DFT results

SnTaNbO6 in Cm, (010) surface, 3.8 Å film by mBEEF => EA 3.5 eV
hexalithium uranate in R3̄m, (101̄1) face, 5.2 Å thick layer by rVV10+SOC => EA 2.6 eV
CoPTe in P2₁/c, (010) face, 5.8 Å thick layer by DFT-HSE06 => EA 4.4 eV
B-tantala in C2/c, (001) face, 8.1 Å thick layer by DFT-r2SCAN => EA 5.3 eV; vs experiment: Ta2O5 (phase not stated): electron affinity = 3.3 eV
BeCuGaSe₃ in Cm, (010) face, 5.7 Å thick layer by TASK => EA 3.7 eV
KHgTlTe in F4̄3m, (110) face, 11.3 Å thick layer by LAK (remark: doubtful: the cells may differ in a second way, such as a distortion that only some of them made, so their differences needn't come from the stated change) => EA 2.4 eV
Cd5SSe4 in I-4, (100) surface, 14.3 Å film by DFT-HSE06 => EA 4.7 eV
Tl₂SeI₄ in I4/mmm, (101) face, 5.9 Å thick layer by DFT-r2SCAN => EA 3.9 eV
cesium magnesium iodide in P6₃/mmc, (101̄0) face, 21.1 Å thick layer by sX-LDA => EA 2.2 eV
InSb₃S₆ in P2₁/m, two-dimensional structure, number of layers: 2 by DFT (LDA) (remark: doubtful: the cells may differ in a second way, such as a distortion that only some of them made, so their differences needn't come from the stated change) => EA 4.8 eV
BaSrNCl in R3m, (112̄0) face, 15.7 Å thick layer by DFT-r2SCAN => EA 1.1 eV
BiSb₃SeTe₅ in Cm, two-dimensional structure, 1L by HSE06@PBE (remark: doubtful) => EA 4.1 eV
K₂CaBr₄, (100)-oriented film, approximately 12 Å thick, indexed in the ordered unit cell, with I on the outermost Br sites by DFT-r2SCAN => EA 1.5 eV
K₂Mg₂Si₂O₇ in P3̄1m, (101̄0) face, 13.2 Å thick layer by sX-LDA => EA 0.8 eV
RbK₂Bi in P6̄m2, (112̄0) face, 12.4 Å thick layer by DFT-r2SCAN => EA 2.3 eV
wolframite-type indium vanadate in P2/c, (001) face, 4.9 Å thick layer by DFT-HSE06 => EA 4.8 eV